{"compound": "the transition state for diffusion of F into the stepped Rh(211) surface", "system": "1.4 F atoms/nm², between its most stable site on the surface and that up to 2.15 Å deep", "method": "rev-vdW-DF2", "remark": "the saddle leads to a state with a displaced host atom", "largest displacement of a host atom [Å]": 1.52, "strain energy of the host lattice [eV]": 1.99}